Calculated properties

With DFT (r2SCAN), we obtain for ZrNiRhAl [F-43m] an atomic volume of 15.0 Å³/atom.